DFT results

Compound & Case & Method & Remark & Result \\
\hline
a-SiO2 & reaction Si-O + HF → Si-F + H-O of one molecule with one Si-O bond, at one 1.65 Å bond picked for a low product, with the attacked Si bonded to 4 O, and the leaving O to 2 Si at an angle of 157° to the bond, with the molecule beside it, before it reacts & r²SCAN+rVV10 & a learned potential made the glass & distance between the attacked Si and the leaving O 1.64 Å; r(Si_attacked–F_molecule) 3.23 Å; distance between the F of the molecule and the transferred H 0.95 Å; O(leaving)–H(transferred) distance 3.52 Å \\
porous organosilicate glass (SiCOH) with two methyl groups to three Si (modelled as Si27C18O45H54) & reaction Si-O + H2 → Si-H + H-O of one molecule with one Si-O bond, at one 1.63 Å bond picked as typical, with the attacked Si bonded to 3 O and 1 C, and the leaving O to 2 Si at an angle of 133° to the bond, with the molecule beside it, before it reacts & r²SCAN+rVV10 & the glass is a bond-switching model & distance between the attacked Si and the leaving O 1.63 Å; distance between the attacked Si and the attacking H of the molecule 4.70 Å; H–H separation between the attacking and transferring atoms of the molecule 0.75 Å; O(leaving)–H(transferred) distance 5.10 Å \\
amorphous silicon oxycarbide with 9% C and no H (modelled as Si42C10O64) & reaction Si-O + H2O → Si-OH + H-O of one molecule with one Si-O bond, at one 1.61 Å bond picked as typical, with the attacked Si bonded to 4 O, and the leaving O to 2 Si at an angle of 129° to the bond, in the product & r²SCAN+rVV10 & the glass is a bond-switching model; the attacked bond doesn't fully break & distance between the attacked Si and the leaving O 2.04 Å; r(Si_attacked–O_molecule) 1.64 Å; distance between the O of the molecule and the transferred H 3.32 Å; O(leaving)–H(transferred) distance 0.99 Å \\
phosphosilicate glass with one P to eight Si (modelled as Si32P4O74) & reaction Si-O + HBr → Si-Br + H-O of one molecule with one Si-O bond, at one 1.61 Å bond picked as typical, with the attacked Si bonded to 4 O, and the leaving O to 2 Si at an angle of 162° to the bond, in the product & r²SCAN+rVV10 & the glass is a bond-switching model; the attacked bond doesn't fully break & distance between the attacked Si and the leaving O 1.92 Å; r(Si_attacked–Br_molecule) 2.39 Å; distance between the Br of the molecule and the transferred H 3.83 Å; O(leaving)–H(transferred) distance 0.99 Å \\